DFT results

| formula | symmetry | case | functional | remark | result |
|---|---|---|---|---|---|
| H2InI2Br3 | P1 | - | LDA | doubtful: it includes the strain energy of another functional's geometry | mixing enthalpy with respect to P1 H₂InI₅ and P1 H₂InBr₅ 16.82 meV per atom |
| Cs₅AgI₄ | I4/mmm | - | PBEsol+D3(BJ) | - | mean atomic volume 51.4 Å^3/atom |
| Ge2BiSbSe5 | Cm | -1% uniaxial strain along [100] | r²SCAN | - | mean atomic volume 27.4 Å^3/atom |
| CdAlPSe | R3m | - | HSE | - | calculated lowest direct bandgap 2.347 eV; directionally averaged hole effective mass (harmonic mean) 0.334 m0 |
| YTi₂InC | P4/mmm | - | r²SCAN | - | calculated density 5.785 g/cc; mean distance to the closest neighbouring atom 2.387 Å; lattice parameter a 4.326 Å; length of lattice vector c 4.777 Å; Y-site bond length averaged over the 2 nearest neighbours 2.389 Å |
| BaPdF6 | Fm-3m | - | GW (G0W0 from r2SCAN) | - | calculated band gap Eg 6.47 eV |
| Cs5AuO2S | P4/mmm | - | LDA | - | bulk elastic modulus 27 GPa |
| Na₂MnSnI₆ | R3 | - | HSE | - | calculated density 4.310 g/cc; mean distance to the closest neighbouring atom 3.007 Å; lattice parameter a 7.869 Å; length of lattice vector c 21.14 Å; I-site bond length averaged over the 4 nearest neighbours 3.148 Å |
| KSnSb | R3m | - | GGA-PBEsol | - | Debye temperature (elastic) 183.8 K |
| In₂GaAl₂Sb₅ | R3m | at 1 gigapascals | r²SCAN | - | calculated lowest direct bandgap 0.276 eV |
| CaIn₄Bi₂ | C2/m | - | r²SCAN | - | formation enthalpy -0.21 eV atom⁻¹ |
| Pt₂InZn | Pmmm | - | LDA | without LO-TO splitting | highest-frequency Γ mode without LO–TO splitting 207 1/cm |
| NbTiC2 | Pmmn | - | r²SCAN | - | calculated density 6.386 g/cc; mean distance to the closest neighbouring atom 2.185 Å; lattice parameter a 3.119 Å; lattice constant b 4.414 Å; length of lattice vector c 6.227 Å; Nb-site bond length averaged over the 6 nearest neighbours 2.219 Å |
| ZrPdCu | I4mm | - | optPBE-vdW | - | formation enthalpy -0.51 eV atom⁻¹ |
| CdAg₂VS₄ | I-4 | - | r2SCAN+rVV10 | - | mean atomic volume 22.4 Å^3/atom |
| AsOF | R-3m | - | PBEsol+D3(BJ) | - | mean atomic volume 12.1 Å^3/atom |